Formula; Space group; Case; Theory; Work function Φ [eV]
Ag2P3O9(20-21) slab; P6_3/mcm; -; r2SCAN; 7.36
InSb2Se4; R-3m; (0001) surface; r2SCAN+rVV10; 4.78
Ba3Pt2Zn(102) slab; Pnma; -; r2SCAN; 2.39
Ti2CS; P63/mmc; (0001) surface; r2SCAN; 5.20
Pd4Cu3Si; I4/mmm; (100) surface; r2SCAN; 4.74
Mg2Al7(10-10) slab; P-31m; -; r2SCAN; 3.80
Mn3InN(110) slab; Pm-3m; -; PBEsol; 4.41
ZrMoN2; P63/mmc; (10-11) surface; r2SCAN; 2.97